Within r2SCAN, Fe2Mn2V2GeSi (No. 115) is found to have a Ge 4s orbital occupancy per atom of 1.3, a band center ε_4s − EF of occupied Ge states of -10.54 eV, a Ge 4p orbital occupancy per atom of 3.2, a band center ε_4p − EF of occupied Ge states of -4.86 eV, a Si 3p orbital occupancy per atom of 3.1 and a band center ε_3p − EF of occupied Si states of -4.75 eV.
Within r2SCAN, AlZn2Sc2 (No. 127) is found to have a mean atoms-in-molecules (AIM) basin volume for Sc of 12.3 Å3, a mean atoms-in-molecules (AIM) basin volume for Zn of 23.5 Å3 and a mean atoms-in-molecules (AIM) basin volume for Al of 20.2 Å3.
Within r2SCAN, the 119Sn Mössbauer effect in Os3Sn15O14 (No. 8) is found to have an average isomer shift relative to CaSnO3 or SnO2 of 1.75 mm/s.
As2OS2 (No. 2) was studied in r2SCAN + spin-orbit coupling, where its VB spin splitting equals 0.00 meV, its coefficient α of the SOC-induced valence-band spin splitting equals 0.00 eV Å, its conduction band spin-splitting energy equals 0.00 meV and its conduction-band spin-splitting coefficient α equals 0.00 eV Å.